First-principles data

Crystal & Symmetry & System & Method & Remark & Result \\
\hline
Cs2TlVSe4 & I-42m, No. 121 & Pb_Tl defect, 1 in 4 & HISS & - & theoretical HOMO-LUMO energy gap ΔE_HL 1.758 eV; total spin moment m_s of the cell 1 μB; highest spin moment of any atom 1.041 μB \\
CdSbO2Cl & P21/m, No. 11 & (010) surface, 12.0 Å film & HISS+SOC & - & theoretical energy gap 3.96 eV \\
La5LuO9 & P3m1, No. 156 & neutral V_O defect (site 1 of 9), 45-atom cell, from the pure elements & DFT (PBEsol) & - & E_f 6.47 eV \\
Ca4AlSn3 & C2/c, No. 15 & Zr_Ca defect, 1 in 16 & HSE12 & - & DOS within ~0.4 eV of E_F 0.229 states/eV per atom \\
Nb2Mn3Pt & R-3m, No. 166 & neutral Pt_Nb defect, 24-atom cell, from the pure elements & PET-OMat-S (machine-learned potential) & - & E_f 0.02 eV \\
In3NP2 & P3m1, No. 156 & neutral V_N defect (site 2 of 2), 36-atom cell, from the pure elements & DFT (PBEsol) & - & E_f 0.57 eV \\
NiAs-type IrSn & - & Ca_Sn defect, 2.78% Ca & TASK & - & DOS within ~0.4 eV of E_F 0.355 states/eV per atom \\
LiBaP & P-6m2 & - & WC & - & theoretical smallest direct gap 0.688 eV \\
ordered In0.6Al0.4P0.8As0.2 & C2, No. 5 & - & r2SCAN meta-GGA & - & lattice constant a 12.87 Å; lattice constant b 5.768 Å; length of lattice vector c 9.086 Å; calculated density 4.148 g cm⁻³; mean nearest-neighbour distance 2.432 Å; conventional unit-cell parameter β 134.9 degrees \\
TiNi4Al5 & P4/mmm, No. 123 & - & PET-OMat-S (machine-learned potential) & without LO-TO splitting & highest-frequency Γ mode without LO–TO splitting 347 1/cm \\
MgHfPt2Bi2 & I-42d, No. 122 & - & PET-OMat-S (machine-learned potential) & without LO-TO splitting & highest-frequency Γ mode without LO–TO splitting 213 1/cm \\
Mg2PdSn2 & I41/amd & (101) surface, 9.1 Å film & HSE06 hybrid DFT & - & work function Φ 3.79 eV \\